When O3* on PF3-precovered Ir(111), 2.9 PF3 nm⁻² (surface cell area 1.03 nm²) is calculated with rev-vdW-DF2 (remark: a stray imaginary mode, so a lower structure may lie near; an adsorbed state may be short-lived; it may split as it lands), the net atoms-in-molecules (AIM) charge of the adsorbate is -0.87 e, the work function change upon adsorption, ΔΦ is 0.16 eV and the highest-frequency harmonic mode of the adsorbate is 685 1/cm.